Sc3MoO6 in R-3 was studied in r2SCAN+U, where its bulk modulus B$_0$ equals 185 GPa.